{"formula": "NaBeAs(11-20)", "sg": "P63/mmc", "case": "5.7-Å-thick slab", "xc": "HSEsol", "ionization potential [eV]": 4.94}
{"formula": "W2MoSi6", "sg": "C222", "case": "(001) surface, 13.2 Å film", "xc": "DFT-LDA", "remark": "doubtful: it includes the strain energy of another functional's geometry", "specific surface energy [J m-2]": 2.33}
{"formula": "AuAg", "case": "slab cut parallel to the (11-20) plane, around 9 Å thick, {110} surface in the parent cubic setting, substitutional Zn on the outermost Ag sites", "xc": "DFT (PBE)", "DOS within ~0.2 eV of EF [states/eV per atom]": 0.319}
{"formula": "VTiSi2", "sg": "Cmmm", "case": "(010) surface, 8.4 Å film", "xc": "DFT (PBEsol)", "vacuum work function [eV]": 3.97}